Task: estimate the r2SCAN meta-GGA result for Mn impurity in moly disilicide in I4/mmm, tetragonal (Δμi ≤ 0 and vacancy E_f ≥ 0 as the only bounds on the rich limits, no limits from other compounds) (remark: this method missed its lab check; may not be converged with the cell's size; this route is in doubt).
Answer: equilibrium activation energy of diffusion by Mo vacancies, from its most stable site (Mo-rich) 10.90 eV and equilibrium activation energy of diffusion by Mo vacancies, from its most stable site (Si-rich) 8.75 eV

Task: estimate the rev-vdW-DF2 result for the surface reaction HCHO_ads → HCO_ads + H_ads on Ru(0001) with 9.8 × 10¹⁴ cm⁻² of preadsorbed CO (surface cell area 1.02 nm²) (remark: not checked against measurements).
Answer: reaction energy (each species adsorbed separately) -0.40 eV

Task: estimate the rev-vdW-DF2//r2SCAN+rVV10 result for the etch step (*O)3Si(NH2) + HCl(g) → (*O)2SiCl(NH2) + *OH (HCl breaking the Si-O back bond) on α-cristobalite SiO2(101) with 4.9 NH2 per nm² (1.63 nm² cell) (remark: not checked against measurements; a proton is already shared or passed in the adsorbed state; the surface is metastable, as it has a lower form).
Answer: adsorption energy before reaction (negative if bound) -0.70 eV

Q: What does HSE06 on r2SCAN geometries give for an O atom (bonded to 3 Ga at 1.83 to 1.95 Å) in amorphous In-Ga oxide (In:Ga = 1:5) (defect-free, quenched sample 5) (remark: such values missed their lab check; a learned potential made the glass)?
A: The quadrupole coupling C_Q of ¹⁷O is 5.02 MHz.

Task: estimate the rev-vdW-DF2 result for CH2(ads) on O-precovered Mo(110) with an O areal density of 10.7 × 10^14 cm⁻² (surface cell area 1.12 nm²) (remark: the layer has a lower arrangement that the search missed).
Answer: net Bader charge on the adsorbate -0.66 e, work function change on adsorption -0.09 eV and highest harmonic wavenumber of the adsorbate 2907 cm-1

Q: What does HSE06 hybrid DFT give for Nb adsorbed on free-standing single-layer 2H-WSe2 (remark: the same atoms are lower as another defect; not checked against measurements)?
A: The binding energy of the free neutral atom to the sheet (positive if bound) is 1.20 eV.

Q: What does r2SCAN-D4//ωB97X-D3(BJ) give for the gas-phase dissociative electron attachment e⁻ + BCpMe2 → BCpMe⁻ + CH3 (remark: not checked against measurements)?
A: The thermochemical threshold energy at 0 K is 2.79 eV.

Q: What does BEEF-vdW on rev-vdW-DF2 geometries give for an ordered monolayer of the thiol C8H18S (R-SH → RS* + ½ H2, R = octyl) on bare (100)-oriented ZrN surface (surface density 3.82 molecules per nm², 2 in each cell) (remark: not checked against measurements)?
A: The reaction energy per molecule (from the uncoated surface and the gas, negative if favourable) is -2.12 eV and the work function of the uncoated surface is 2.70 eV.

Task: estimate the r2SCAN on r2SCAN+rVV10 geometries result for a C atom (bonded to 3 H and Si; one of 2 alike) of intact adsorbed SiMe2Cl2 on clean NiSi(010) (Pnma setting, b the shortest axis) (adsorbate coverage of 0.89 per nm²) (remark: the thin slab distorts; the surface is metastable, as it has a lower form; at best metastable, as a reacted form is lower).
Answer: Bader charge of C (ground state) -0.84 e and range of the initial-state C 1s shifts over the like atoms (highest less lowest) 0.23 eV

Q: What does ωB97M-V//ωB97X-D3(BJ) give for the gas-phase dissociative ionization e⁻ + Co(C2Me2)(CO)2(NO) → Co(CO)2(NO)⁺ + MeC≡CMe + 2 e⁻ (C2Me2: 2-butyne) (remark: not checked against measurements; far from the other functionals; spin-contaminated)?
A: The thermochemical threshold energy at 0 K is 8.09 eV.

Q: What does r2SCAN meta-GGA give for an In atom (with a share of the trapped electrons; neighbours O at 2.09, 2.15, 2.22 and 2.27 Å; nearest metal Zn at 2.61 Å; 2.78 Å from the defect) at interstitial H (charge -1; as a hydroxyl; nearest metals Zn at 2.3 Å, Zn at 2.5 Å, Zn at 2.5 Å, Zn at 2.5 Å and In at 2.8 Å) in amorphous In-Zn oxide (In:Zn = 1:5) (remark: not checked against measurements; a learned potential made the glass; it may ionize in a larger cell; metals trap two of the electrons, and in HSE06 such forms are almost never as stable as charge +1; includes a lasting rearrangement of the glass; without the cell's charged background, about 0.2 eV higher per unit of positive charge; with the core hole its sign may differ)?
A: The initial-state In 1s binding-energy shift (relative to its element's mean in the defect-free film) is -0.15 eV and the initial-state In 1s binding-energy shift (relative to the same atom without the defect) is -0.10 eV.

Q: What does HSE06 hybrid DFT give for interstitial F in Dy2O3 in Ia-3?
A: The distance from the F atom to its nearest neighbour, Dy (charge +1) is 2.33 Å.

Q: What does B3LYP-D4/C-PCM give for the second reaction intermediate (IM2) in the aqueous-phase Si–O scission of the SiO2 model cluster Si(OSiH3)F2-OSiH3 by H3PO4 (2 further explicit waters, etchant at 1 mol/L, associative path; at this point: adduct)?
A: The Si-O distance (bond to the leaving group) is 1.867 Å.

Q: What does HSE06 hybrid DFT give for H at an interstitial site adjacent to a W dopant on a Hf site (H_{i}–W_{Hf}) in ordered Hf0.5Zr0.5O2 in Pc, monoclinic (total magnetic moment 0 μB for q = +3 and 1 μB for q = +2) (remark: the pair isn't bound at some charges; the host also self-traps holes; such values missed their lab check)?
A: The emission width at 0 K (hole capture at charge +2) is 0.52 eV.

Q: What does optB88-vdW//rev-vdW-DF2 give for AlH(CH3) adsorbed on Al-terminated θ-CuAl2(001) precovered with 3.8 (Cp) per nm² (1.83 nm² cell) (remark: the same calculation in rev-vdW-DF2 missed its lab check on clean surfaces; the surface itself rearranges; an adsorbed state may be short-lived; the search may have missed a lower arrangement of the layer)?
A: The formation energy (against Al(s) and CH4(g)) is 1.06 eV.

Task: estimate the transition-state theory with Eckart tunneling on ωB97M-V//ωB97X-D3(BJ) result for the gas-phase reaction HfI4 + SiCl(OSiH3)3 → HfClI3 + SiI(OSiH3)3 (second reactant: a molecular model of a chloride; surface modeled: silica) (remark: not checked against measurements; another of the model's groups binds in the highest saddle, which may lie too low).
Answer: log10 of the rate constant in cm³ molecule⁻¹ s⁻¹ (100 °C, high-pressure limit) -25.6, log10 of the rate constant in cm³ molecule⁻¹ s⁻¹ (200 °C, high-pressure limit) -23.7, log10 of the rate constant in cm³ molecule⁻¹ s⁻¹ (300 °C, high-pressure limit) -22.5 and log10 of the rate constant in cm³ molecule⁻¹ s⁻¹ (400 °C, high-pressure limit) -21.5

Task: estimate the rev-vdW-DF2 result for adsorbed RuO4 on the mixed Ru/Si-terminated (110) surface of CsCl-type RuSi with a precoverage of 4.1 I atoms per nm² (surface cell area 0.97 nm²) (remark: the surface itself rearranges; the layer rearranges into a higher form than its reference, and a lower one may exist).
Answer: net Bader charge on the adsorbate -3.85 e, work function change on adsorption 0.53 eV and highest harmonic wavenumber of the adsorbate 614 cm-1

Task: estimate the r2SCAN meta-GGA result for P on Si's site with added H near the interface of nitrided SiO2 on 4H-SiC(11-20) (4H-SiC side, 2.2 Å from interface no. 1) (remark: one site in one model; its depth differs with its charge; not checked against measurements).
Answer: binding energy (positive if bound) relative to interstitial H 6.8 Å into the 4H-SiC (Fermi level at the VBM of 4H-SiC) 1.66 eV, binding energy (positive if bound) relative to interstitial H 6.8 Å into the 4H-SiC (Fermi level at mid-gap of 4H-SiC) 1.66 eV and binding energy (positive if bound) relative to interstitial H 6.8 Å into the 4H-SiC (Fermi level at the CBM of 4H-SiC) 0.89 eV

Q: What does ωB97X-D3(BJ) give for gaseous CrCp(CO)2(NO)⁺ (doublet, cation of: dicarbonyl(cyclopentadienyl)(nitrosyl)chromium)?
A: The largest C-Cr-N angle is 95 degrees and the Cp-Cr-N angle is 125 degrees.

Q: What does PBEsol ΔSCF on r2SCAN geometries give for a Rh dopant on a Ti site (Rh_{Ti}) in rutile titanium(IV) oxide (charge -1, atom: O with 2 Ti at 1.92 Å and 1 Rh at 2.00 Å, 2.0 Å from the defect) (remark: such values missed their lab check)?
A: The core-level O 1s binding-energy shift (relative to the perfect crystal) is 0.29 eV.

Task: estimate the HSE06 hybrid DFT result for interstitial hydrogen near the interface between HfSiO4 and Si(001) (0.1 Å into the amorphous HfSiO4 from interface 2, the lower (001) face of Si against HfSiO4, bonded to 2 Si at charge +1, bonded to 1 Si at charge -1) (remark: one site in one model; this method missed its lab check).
Answer: transition level above valence band of Si (+1/-1) 0.74 eV, transition level below conduction band of Si (+1/-1) 0.39 eV, transition level above valence band of amorphous HfSiO4 (+1/-1) 4.07 eV and transition level below conduction band of amorphous HfSiO4 (+1/-1) 1.83 eV

Q: What does HISS give for H_i in a-In-Zn-O (In:Zn = 1:1) (EF − E_CBM = 0, Δμ = 0 with respect to ½H2) (remark: a learned potential made the glass; the activation energy is too high, to judge by measurements)?
A: The standard deviation over samples of the lowest formation energy plus long-range migration barrier (charge +1) is 0.11 eV.

Q: What does HSE06 hybrid DFT give for a Bi dopant on an Y site (Bi_{Y}) in yttrium aluminum nitride (YAl3N4) in Cm, monoclinic (ordered structure, atoms exchanged with the bulk elements) (remark: a hybrid suits this metal reservoir poorly; not checked against measurements)?
A: The formation energy with Fermi level in mid gap is 5.66 eV, the most stable charge with Fermi level in mid gap is 1 e, the formation energy with Fermi level at valence band top (charge +2) is 2.05 eV, the formation energy with Fermi level at valence band top (charge +1) is 3.79 eV, the formation energy with Fermi level at valence band top (charge 0) is 6.11 eV and the formation energy with Fermi level at valence band top (charge -1) is 9.73 eV.

Q: What does r2SCAN+rVV10 give for 2D α-In2Se3-like GaInSeTe2 with the bottom-to-top atomic sequence Te-Ga-Se-In-Te (polarization-flipped form, relaxed in-plane lattice, relative to polar (tetrahedral site at bottom)) (remark: not checked against measurements; the gap closes away from the polar form, so it's sensitive to the k-mesh)?
A: The energy relative to the polar form is 545.57 meV per 5-atom cell.

Q: What does r2SCAN meta-GGA give for Bi on As's site at the Ga core of the perfect 60° dislocation in gallium monoarsenide in F-43m, cubic (Burgers vector 1/2⟨110⟩, line along ⟨110⟩, glide plane (111), core structure: glide set, with a 5/7 ring and a single period, one defect per 16.0 Å of line)?
A: The distance from Bi to its nearest atom (at the core, charge 0) is 2.67 Å, the Löwdin charge of Bi (at the core, charge 0) is 0.18 e, the distance of its best site from the core's centre (charge 0) is 3.3 Å and the excess Voronoi volume of its best site in the clean core (charge 0) is 15.2 %.

Task: estimate the r2SCAN on HSE06 geometries result for an As dopant on a Ga site (As_{Ga}) in beta-gallium sesquioxide (charge +1, spin 1/2, on the Ga site with 4 O at a mean 1.84 Å, about Cs symmetry, nucleus: As with 4 O at 1.77 to 1.92 Å, part of the defect and with the most spin) (remark: this charge is never the stable one; the isotropic part lacks core polarization; in a test radical the isotropic part was over 25% off the all-electron value).
Answer: isotropic ⁷⁵As hyperfine coupling a 4558 MHz and axial ⁷⁵As hyperfine coupling b (A∥ = a + 2b) 56.4 MHz

Q: What does HSE06 on r2SCAN geometries give for a Zn atom (neighbours O at 1.91, 1.93, 1.95 and 2.05 Å; nearest metal Ga at 3.00 Å; 3.68 Å from the defect) at interstitial H (charge +1; as a hydroxyl; nearest metals Zn at 2.4 Å, Ga at 2.5 Å, In at 2.7 Å, In at 2.7 Å and In at 3.0 Å) in amorphous InGaZnO_x (In/Ga/Zn molar ratio 5/1/6) (remark: such values missed their lab check; a learned potential made the glass; includes a lasting rearrangement of the glass)?
A: The quadrupole coupling C_Q of ⁶⁷Zn is 20.6 MHz and the field-gradient asymmetry η is 0.46.

Q: What does rev-vdW-DF2 with spin-orbit coupling give for a bilayer of α-In2Se3-type In2Te3 (fourfold side up) on α-In2Se3-type In2Te3 (fourfold side down) in AbBcA BaCcB stacking (sites lettered from the bottom, anions in capitals) (remark: not checked against measurements; a layer's own planes slip at some shifts, so it may keep its form only by symmetry)?
A: The mean electrostatic potential at the upper layer's atoms minus the lower's is 71.7 mV.

Q: What does ωB97M-V/SMD//B3LYP-D4 give for OH⁻-mediated Ge–O cleavage of Ge(OH)3-OSiH3, a cluster model of oxidized SiGe, in aqueous solution (etchant at 1 mol/L, no additional explicit waters, associative path) (remark: this method missed its lab check; with so few waters the barrier may be far off)?
A: The gas-phase electronic part of the Gibbs energy barrier at 25 °C is 11.2 kJ/mol, the continuum solvation part of the Gibbs energy barrier at 25 °C is 28.4 kJ/mol, the zero-point part of the Gibbs energy barrier at 25 °C is -1.7 kJ/mol, the thermal enthalpy part of the Gibbs energy barrier at 25 °C is -3.5 kJ/mol and the entropic (-TΔS) part of the Gibbs energy barrier at 25 °C is 7.6 kJ/mol.

Task: estimate the CCSD(T)//ωB97X-D3(BJ) result for the gas-phase dissociative electron attachment e⁻ + SiF2(OtBu) → SiF2 + OtBu⁻ (remark: not checked against measurements).
Answer: thermochemical threshold energy at 0 K 1.10 eV

Q: What does transition-state theory on RPBE with r2SCAN+rVV10's prefactor give for an isolated Al adatom at an Ag-alloyed A-type step edge on Al(111) (Ag in alternate edge sites) (remark: the same calculation in r2SCAN+rVV10 missed its lab check on barriers; the adatom is metastable, as it's lower once it enters or rearranges the surface; the added element's arrangement is assumed; only a scale, as the barrier is under 3 kT)?
A: The rate per path of hopping on the terrace (25 °C) is 9.2e+11 s⁻¹, the rate per path of hopping on the terrace (100 °C) is 1.2e+12 s⁻¹, the rate per path of hopping on the terrace (250 °C) is 1.5e+12 s⁻¹ and the rate per path of hopping on the terrace (400 °C) is 1.7e+12 s⁻¹.

Task: estimate the ωB97M-V//ωB97X-D3(BJ) result for an intermediate species in the gas-phase formation of Co(SiClF2)Cl from CoCl2 and SiF2 via insertion (quartet, with both the old and the new bonds) (remark: not checked against measurements).
Answer: enthalpy at 298 K relative to the separated reactants -72.2 kJ/mol